DFT results

Task: estimate the r²SCAN+rVV10 result for CO₂ adsorbate on dimerized Si₀.₅Ge₀.₅(100), 2×1 reconstruction, every dimer atom carrying exactly one H (coverage 0.82 per nm², intact) (remark: one random arrangement of the alloy).
Answer: net Bader charge on the adsorbate -0.03 e and vacuum level shift on adsorption 0.03 eV

Task: estimate the hybrid DFT (HSE06) result for an O vacancy with 2 N in place of 2 O beside it near the interface of amorphous HfO2 on amorphous In3GaZn2O8 (0.1 Å into the amorphous HfO2 from interface 1) (remark: one site in one model; the defect moves or rebonds away from this site).
Answer: net spin moment (charge state +4) 0.00 μB

Q: What does transition-state theory on optB88-vdW//r²SCAN+rVV10 give for the reaction O-H* + Ru(EtCp)(NC4H4) → O-Ru(NC4H4)* + EtCpH (Ru(EtCp)(NC4H4) = (ethylcyclopentadienyl)(pyrrolyl)ruthenium) on a-Ta₂O₅ slab with 4.7 surface OH per nm² (1.27 nm² cell, gas at 10 Pa) (remark: r2SCAN+rVV10 missed its lab check on sticking probabilities; one patch of a glass that a learned potential made; the product can fall back, so it assumes a further step that takes 1 s; the slab has a lower form; with estimated vibrations)?
A: The log10 of the net rate per site in s⁻¹, ignoring competing reactions (150 °C) is -17.4, the log10 of the net rate per site in s⁻¹, ignoring competing reactions (250 °C) is -11.4, the log10 of the net rate per site in s⁻¹, ignoring competing reactions (350 °C) is -6.9 and the log10 of the net rate per site in s⁻¹, ignoring competing reactions (450 °C) is -4.3.

Task: estimate the hybrid DFT (HSE06) result for a threefold-coordinated Si atom (Si_3≡Si•) near the interface of HfO₂/SiO₂ on Si(001) (0.6 Å into the Si from interface 1, the upper (001) face of Si against SiO2) (remark: one site in one model; one charge is only metastable; this method failed its lab check).
Answer: vertical level above valence band of Si (charge +1 to 0) 0.32 eV, relaxation energy after the vertical transition (charge +1 to 0) 0.33 eV and mass-weighted displacement ΔQ between the charge states (+1/0) 3.3 amu^½ Å

Task: estimate the DFT (r2SCAN) result for an O vacancy whose neighbors include 2 N in place of 2 O, near the interface of a-HfO₂ on a-In₂O₃ (0.6 Å into the amorphous In2O3 from interface 1) (remark: one site in one model; one charge is only metastable; the glass itself may hold the carrier; the defect moves or rebonds away from this site; a nearby site is lower; a lower state of another sort isn't counted; includes a wider rearrangement of the stack; an unsure charge correction; the same calculation in HSE06 missed its lab check).
Answer: transition level above valence band of amorphous In2O3 (+4/+3) -0.18 eV

Q: What does DFT (r2SCAN) give for defect complex of an oxygen vacancy and an added fluorine atom near the a-SiO₂/a-InGaZnO₄ heterointerface (1.3 Å into the amorphous InGaZnO4 from interface 1) (remark: one site in one model; shallow levels aren't counted)?
A: The stable charge across the gap of amorphous InGaZnO4 is 1 e.

Q: What does r²SCAN+rVV10 give for GaMe3 adsorbed on a free monolayer of h-BN (coverage 0.74 per nm², intact)?
A: The shortest nonbonded distance from adsorbate Ga to surface N is 2.90 Å.

Task: estimate the ωB97M-V//ωB97X-D3(BJ) result for the gas-phase electron-impact dissociative ionization e + ZrCl₃(OAc) → ZrCl₃⁺ + OAc + 2e (remark: not checked against measurements).
Answer: thermochemical threshold energy at 0 K 13.25 eV